Calculated properties

According to r2SCAN, Rb₂CdSnTe₄ [I4̄2m, #121] has a CBM effective mass of 0.36 m0. According to r2SCAN+rVV10, Zn₃Cd₃SnGe₅As₁₂ [P1, #1] (remark: doubtful: the gap is so narrow that the bands may be inverted) has a CBM effective mass of 0.02 m0. At the r2SCAN+D4 level, InSiO₃ [P3̄1m, #162] shows a CBM effective mass of 0.37 m0. According to LDA+U+SOC, TiMnO₄ [P2/c, #13] (remark: not the ground state) has a CBM effective mass of 1.07 m0. At the revTPSS level, K2MgSnTe4 [I-42m] shows a CBM effective mass of 0.39 m0. At the r2SCAN+D3(BJ) level, CuTeSeCl [P2₁/c, #14] (remark: doubtful) shows a CBM effective mass of 0.83 m0. According to TASK, FeSeS [P2₁3, #198] has a CBM effective mass of 0.49 m0. According to r2SCAN+D3(BJ), Zr₂SO₃I₄ [P1, #1] has a CBM effective mass of 2.08 m0. At the TASK level, a free-standing 2D crystal of zirconium diselenide (ZrSe₂) [R3̄m, #166] (1L) shows a CBM effective mass of 0.43 m0. At the r2SCAN+D3(BJ)-ATM level, Lu₂Zr₂O₇ [C2/m, #12] shows a CBM effective mass of 0.50 m0. According to mBEEF, CaSiO3 [Cmcm] has a CBM effective mass of 0.73 m0. According to BEEF-vdW, TeSO₄ [Ima2, #46] has a CBM effective mass of 0.73 m0.